Simulation summary

| Formula | Symmetry | System | Theory | Remark | Result |
|---|---|---|---|---|---|
| stannite Cu2HgSnS4 | - | +2% uniaxial strain along [110], other dimensions held | r²SCAN | - | ⟨dNN⟩ 2.373 Å; distance from copper to the closest atom in its first coordination shell 2.321 Å; longest Cu–neighbour distance in the first coordination sphere 2.330 Å |
| TiFeIrGa | No. 216 | - | HSE06 | - | computed energy gap 1.3 eV |
| HgSnS | No. 31 | - | PBEsol | doubtful | one-third of the trace of the high-frequency dielectric tensor 16.09; directionally averaged long-wavelength refractive index 4.011 |
| LaNi3Cu2 | No. 191 | - | r²SCAN | - | ρλ product along [001] 10.32 10⁻¹⁶ Ω m² |
| CoMn3Ni4 | No. 123 | +1.6% uniaxial strain along [110] | OFR2 | not the ground state | net magnetic moment μ 1.1 μ_B/atom |
| WPd2Ag | No. 123 | -0.75% biaxial strain in the (001) plane | EAM (force field) | without LO-TO splitting | highest-frequency Γ mode without LO–TO splitting 187 cm-1 |
| β1-trinickel silicide | - | - | SCAN | - | mean density of states in a window of roughly ±0.2 eV centred on EF 0.532 states/eV per atom; mean Fermi velocity ⟨vF⟩ 1.584 10⁵ m/s |
| Sr2CoZnO2Se2 | No. 156 | -1.5% uniaxial strain along [11-20] | LC-ωPBE | not the ground state | net magnetic moment μ 0.4 μ_B/atom |
| BaSr2InO | No. 123 | - | optB86b-vdW | - | E_f -1.4 eV atom⁻¹ |
| NaCdIrH6 | No. 216 | - | N12 | without LO-TO splitting | highest-frequency Γ mode without LO–TO splitting 2115 cm-1 |
| SrZrP2O8 | No. 12 | on the lattice of BaZrP2O8 | r²SCAN | without LO-TO splitting | highest-frequency Γ mode without LO–TO splitting 1179 cm-1 |
| MnIrCoGe | F-43m | at 12 GPa | HISS | without LO-TO splitting | highest-frequency Γ mode without LO–TO splitting 294 cm-1 |
| W3MoAl2C2 | No. 156 | on the lattice of Nb3MoAl2C2 | r²SCAN | - | basal-plane ρe-ph at room temperature 38.74 μΩ cm; dimensionless electron–phonon coupling λel-ph 1.052; electronic MFP λe (T = 300 K) 2.485 nm |
| LaLiZn2Al | No. 44 | - | HSE06 | - | computed energy gap 0.0 eV |
| Zr2CB | P4mm | - | PBEsol | - | compression modulus 198 GPa |
| Sr2Cu2In | Immm | - | rev-vdW-DF2 | - | mean atomic volume 26 A^3/atom |
| Cd2Hg2ZnS5 | No. 160 | -1.5% biaxial strain in the (0001) plane | PBEsol | - | computed lowest direct band-gap energy E_dir 0.157 eV |
| In3Al2P3Sb2 | No. 160 | - | r²SCAN | - | mass per unit volume 4.502 g/cm^3; ⟨dNN⟩ 2.538 Å; lattice parameter a 4.239 Å; lattice constant c 52.26 Å; mean bond length between the P site and its 4 nearest neighbours 2.548 Å |
| ordered Si0.5Ge0.125Sn0.375 | No. 25 | at 0.5 GPa | GFN1-xTB (tight binding) | without LO-TO splitting | highest-frequency Γ mode without LO–TO splitting 482 cm-1 |
| ordered ZrS0.5Te1.5 | No. 8 | - | TASK | - | computed energy gap 0.0 eV |
| LaZrBi | No. 129 | - | rVV10 | - | mean atomic volume 30 A^3/atom |
| La3LuO6 | No. 156 | - | HSE06+BSE | doubtful | binding energy Eb of the lowest-energy direct exciton 0.574 eV; n_BSE(589 nm) 2.171 |
| La2Cu2Sn | Cmmm | - | PET-OMat-S (machine-learned potential) | - | compression modulus 58 GPa |
| TaNbCu3Al3 | No. 99 | +3% biaxial strain in the (001) plane | rev-vdW-DF2 | - | mean density of states in a window of roughly ±0.2 eV centred on EF 0.560 states/eV per atom |